First-principles data

| Crystal | Case | Theory | Closest nonbonded contact between adsorbate H and surface Co [Å] | Maximum adsorption-induced Mo–N bond length change [Å] |
|---|---|---|---|---|
| Mo(NMe2)4 adsorbed on Co(0001), with a full layer of H in fcc hollows | 1.19 intact molecules per nm² | r²SCAN+rVV10 | 3.03 | -0.022 |